{"formula": "elementary step CH₂C* + * → CH₂* + C* on Pt(111)", "xc": "optB88-vdW//rev-vdW-DF2", "remark": "not checked against measurements", "reaction energy E_rxn, non-interacting separate adsorbates [eV]": 0.67}
{"formula": "clean Mo(110)", "case": "reaction C4H4N* + H2 → pyrrole + H* at a full inhibitor layer of pyrrole (bound by pyrrole → C4H4N* + ½ H2; 4.6 per nm²), 1.54 nm² cell", "xc": "optB88-vdW//r2SCAN+rVV10", "remark": "r2SCAN+rVV10 missed its lab check on layers' densities and losses", "reaction energy from the separated reactants to the adsorbed products [eV]": -0.32, "reaction energy from the separated reactants to the separated products [eV]": 0.37, "reaction energy for desorption of the gaseous product [eV]": 0.69}
{"formula": "scission of surface-bound C₂H₅ into surface-bound CH₃ and CH₂ on the Hf/N termination of HfN(100)", "xc": "optB88-vdW//rev-vdW-DF2", "remark": "not checked against measurements; the program warned about an electronic state", "reaction energy E_rxn, non-interacting separate adsorbates [eV]": 0.29}
{"formula": "cyclo[CH(O)CHCHCHCH]_ad + O_ad → cyclo[CCH(O)CHCHCH]_ad + OH_ad on the (101̄5) surface of Ru", "xc": "optB88-vdW//rev-vdW-DF2", "remark": "not checked against measurements", "reaction energy E_rxn, non-interacting separate adsorbates [eV]": 0.36}
{"formula": "TiH(NH)F* → TiH(NH)* + F* on N/Ti-terminated TiN(100)", "xc": "r2SCAN+rVV10//rev-vdW-DF2", "remark": "this method puts whole depositions too far uphill", "reaction energy E_rxn, non-interacting separate adsorbates [eV]": 1.21}
{"formula": "bare Cu(111)", "case": "reaction HfCp(NMe2)3 → C11H22HfN3* + H* (by C-H scission; HfCp(NMe2)3 = (cyclopentadienyl)tris(dimethylamido)hafnium) at a full inhibitor layer of pivalic acid (bound by tBuCOOH → C5H9O2* + ½ H2; 3.4 per nm²), less one molecule per cell,, 1.48 nm² cell", "xc": "rev-vdW-DF2//r2SCAN+rVV10", "remark": "not checked against measurements; the inhibitors move aside, over an unknown barrier", "reaction energy from the separated reactants to the adsorbed products [eV]": 0.01}
{"formula": "reaction Ir(EtCp)(CO)2* → Ir(CO)2* + (EtCp)* on Ir(111)", "xc": "optB88-vdW//rev-vdW-DF2", "remark": "this method puts whole depositions too far uphill", "reaction energy E_rxn, non-interacting separate adsorbates [eV]": -0.21}
{"formula": "SiH₂I₂(ads) → SiH₂I(ads) + I(ads) on Si-terminated RhSi(011) (MnP type, axes b < a < c)", "xc": "r2SCAN+rVV10//rev-vdW-DF2", "remark": "not checked against measurements", "reaction energy E_rxn, non-interacting separate adsorbates [eV]": -1.75}
{"formula": "the reaction CH* → C* + H* on Al-terminated RuAl(100)", "xc": "r2SCAN+rVV10//rev-vdW-DF2", "remark": "not checked against measurements", "reaction energy E_rxn, non-interacting separate adsorbates [eV]": 0.76}
{"formula": "HN(CH₃)₂* → N(CH₃)₂* + H* on Al/Sc-terminated Al₃Sc(111)", "xc": "optB88-vdW//rev-vdW-DF2", "remark": "not checked against measurements", "reaction energy E_rxn, non-interacting separate adsorbates [eV]": -0.11}
{"formula": "clean W(110)", "case": "reaction [S]* + Hf(OtBu)4 → OtBu* + [S]Hf(OtBu)3* (Hf(OtBu)4 = tetrakis(tert-butoxo)hafnium) at a full inhibitor layer of butanethiol (bound by BuSH → C4H9* + S* + ½ H2; 2.7 per nm²), less one molecule per cell,, 1.48 nm² cell", "xc": "rev-vdW-DF2//r2SCAN+rVV10", "remark": "not checked against measurements", "reaction energy from the separated reactants to the adsorbed products [eV]": -0.08}
{"formula": "splitting of SiClOH* into OH* and SiCl* on the Mo₅Si₃(110) surface with silicon as the outermost layer", "xc": "RPBE//rev-vdW-DF2", "remark": "not checked against measurements", "reaction energy E_rxn, non-interacting separate adsorbates [eV]": 0.27}
{"formula": "reaction Co(iPr-dad)2* → Co(CH3CH(CH3)NCHCNCH(CH3)CH3)(iPr-dad)* + H* on Co/Si-terminated CoSi(100)", "case": "iPr-dad: 1,4-diisopropyl-1,4-diazabutadiene", "xc": "optB88-vdW//rev-vdW-DF2", "remark": "this method puts whole depositions too far uphill; an adsorbed state has a lower form, perhaps behind a barrier", "reaction energy E_rxn, non-interacting separate adsorbates [eV]": -1.91}
{"formula": "dissociation of adsorbed AlCl₃ into adsorbed AlCl₂ and Cl on Rh(111)", "xc": "rev-vdW-DF2", "remark": "this method puts whole depositions too far uphill", "reaction energy E_rxn, non-interacting separate adsorbates [eV]": -0.25}
{"formula": "a-HfO₂ (6.7 OH/nm²)", "case": "reaction O-H* + Hf(NMe2)4 → O-Hf(NMe2)3* + HNMe2 (Hf(NMe2)4 = tetrakis(dimethylamido)hafnium) at a full inhibitor layer of pivalic acid (bound by tBuCOOH + OH* → C5H9O2* + H2O; 3.3 per nm²), 1.19 nm² cell", "xc": "HSE06-D3(BJ)//r2SCAN+rVV10", "remark": "not checked against measurements; a surface atom is drawn up, over an unknown barrier; one patch of a glass that a learned potential made", "reaction energy from the separated reactants to the adsorbed products [eV]": 0.96, "reaction energy from the separated reactants to the separated products [eV]": 0.97}
{"formula": "CH₃C(O)CHCCH* → CH₃CCHCCH* + O* on Al/Ir-terminated IrAl(110)", "xc": "optB88-vdW//rev-vdW-DF2", "remark": "not checked against measurements", "reaction energy E_rxn, non-interacting separate adsorbates [eV]": 0.13}